Calculated properties

- HfNi2Si2 in #139, antimony substituting for hafnium (Sb_Hf), substitution level 1/5: DFT-HSE06 energy of substitution 4.50 eV
- SnSiO4 in #65, aluminum substituting for silicon (Al_Si), substitution level 1/4: PBEsol+D3 (remark: doubtful: it includes the strain energy of another functional's geometry) energy of substitution 0.56 eV
- SnSi5C6 in #115, gallium substituting for tin (Ga_Sn), substitution level 1/4: PBEsol+D3(BJ) (remark: doubtful: it includes the strain energy of another functional's geometry) energy of substitution -0.66 eV
- In3Ga2Al3As8 in #8, boron substituting for aluminum (B_Al) (site 1 of 3), substitution level 1/9: rev-vdW-DF2 (remark: doubtful: it includes the strain energy of another functional's geometry) energy of substitution 1.97 eV
- Pd6Ge2Sb in #157, aluminum substituting for antimony (Al_Sb), substitution level 1/6: DFT-r2SCAN (remark: doubtful) energy of substitution -1.52 eV
- Y3PbC in Pm-3m, Ge substituting for Pb, 1 in 8: DFT (LDA) (remark: doubtful: it includes the strain energy of another functional's geometry) energy of substitution 0.38 eV
- hexagonal Ni3Sn, gallium substituting for tin (Ga_Sn), substitution level 1/6: DFT (LDA) (remark: doubtful: it includes the strain energy of another functional's geometry) energy of substitution -0.66 eV
- In3GaP2As2 in #160, germanium substituting for arsenic (Ge_As) (site 3 of 4), substitution level 1/12: r2SCAN+SOC (remark: doubtful: it includes the strain energy of another functional's geometry) energy of substitution 1.46 eV
- PdAuNiSn2 in #156, antimony substituting for tin (Sb_Sn) (next to 3 Ni and 3 Pd), substitution level 1/12: AM05 (remark: doubtful: it includes the strain energy of another functional's geometry) energy of substitution 0.41 eV
- Cs2PdSb2 in #15, silver substituting for palladium (Ag_Pd), substitution level 1/6: DFT-HSE06 (remark: doubtful: it includes the strain energy of another functional's geometry) energy of substitution 1.45 eV
- Ga2PSb in #122, sulfur substituting for phosphorus (S_P), substitution level 1/10: DFT (LDA) (remark: doubtful: it includes the strain energy of another functional's geometry) energy of substitution 0.26 eV
- Ca2Pt2In3Sn in #8, sodium substituting for calcium (Na_Ca) (next to 8 In, 3 Pt and 2 Sn), substitution level 1/8: PET-OMAD-S (machine-learned potential) energy of substitution 1.25 eV